{"compound": "As4Te3SeCl4", "space_group": "P1", "method": "rVV10", "remark": "doubtful: the cell and its end members may not have kept one structure", "mixing enthalpy with respect to C2/m AsSeCl and C2/m AsTeCl [meV atom⁻¹]": 3.217}